Calculated properties

- Na2AgCuO4 (space group Amm2): SevenNet-0 (machine-learned potential) formation energy -0.84 eV per atom